Simulation summary

Calculations on tetragonal Zn2PbBeS4 (#121) with WC yield a ΔHf of -0.69 eV per atom.
Calculations on tetragonal Fe2TaZr (#123) with r2SCAN+SOC yield a magnetization M of 0.33 μB per atom.
Calculations on Al4NPAs2 (Amm2) with PET-MAD-S 1.6 (machine-learned potential) yield a bulk modulus of 87 GPa.
With hybrid DFT (HSE06), we obtain for hexagonal Al3NiCoIrZr3 (#174) (remark: doubtful: it relaxed to a cell whose proportions differ from the given one's by over 8%) a ΔHf of -0.75 eV per atom.
Calculations on tetragonal IrRh2V (#123) with OFR2 yield an electronic DOS in a window of about ±0.2 eV centered on the Fermi energy of 0.537 states/eV per atom and a Fermi velocity averaged over the Fermi surface of 5.051 10⁵ m/s.
With hybrid DFT (HSE06), we obtain for CdZn3S4 (R3m) (at 3 GPa) (remark: without LO-TO splitting) a highest-frequency Γ mode without LO–TO splitting of 359 cm-1.
With DFT-PBEsol, we obtain for rhombohedral Sr2CsO6I (#146) a ΔHf of -1.78 eV per atom.
With DFT (r2SCAN), we obtain for orthorhombic AuPtRhY (#47) a crystal density of 13.89 g/cm³, a mean nearest-neighbor separation of 2.878 Å, a cell length a of 3.990 Å, a unit-cell parameter b of 4.149 Å, a lattice parameter c of 4.215 Å and an average of the 12 shortest interatomic distances from the Y site of 2.913 Å.